Task: estimate the DFT (PBEsol) result for TiSn3S4Te4 in R3m, #160 (-1.6% biaxial strain in the (0001) plane).
Answer: mean density of states in a window of roughly ±0.4 eV centred on EF 0.403 states/eV per atom, E_strain 2.449 meV atom⁻¹ and mean biaxial stress (tension positive) -0.702 GPa

Q: What does DFT (PBEsol) give for ordered In0.5Al0.5Sb in P-4m2, #115 (+1.6% uniaxial strain along [001])?
A: The lowest optical phonon frequency at Γ (imaginary shown as negative) is 47.88 1/cm.

Q: What does r2SCAN+rVV10 give for ordered AlP0.25As0.75 in Amm2, #38?
A: The bulk modulus K is 81 GPa.

Q: What does DFT (PBEsol) give for TiNbAlC in P-6m2?
A: The formation energy is -0.7 eV atom⁻¹.